DFT results

TiNbC2 (space group P4/mmm, No. 123)
functional: PET-MAD-S 1.6 (machine-learned potential)
volume: 10.8 Å³ per atom